Computed values

[GGA-PBEsol] PdPt2NiGe2 in P3m1, (11-20) surface plane, film 8.0 angstroms in thickness: surface energy = 1.64 J/m²
[HSE] La2PtPd2 in Immm, (001) surface plane, film 8.0 angstroms in thickness (remark: doubtful: it includes the strain energy of another functional's geometry): surface energy = 1.35 J/m²